Computed values

Formula & System & Functional & Remark & Zinc-67 quadrupolar coupling C_Q [MHz] \\
\hline
glassy InGaZnO$_{4}$ & Zn atom (bonded to 4 O at 1.91 to 2.13 Å), defect-free, quenched sample 4 & LAK on r2SCAN geometries & such values missed their lab check; a learned potential made the glass & -23.3 \\